- gaseous TaCl4(NH2)⁺, doublet, cation of: amidotetrachlorotantalum: ωB97X-D3(BJ) zero-point energy 0.810 eV, lowest harmonic wavenumber 76 cm-1, highest harmonic wavenumber 3553 cm-1
- process AsOI(g) + e⁻ → AsI(g) + O⁺(g) + 2e⁻: ωB97M-V//ωB97X-D3(BJ) (remark: not checked against measurements) thermochemical threshold energy at 0 K 18.70 eV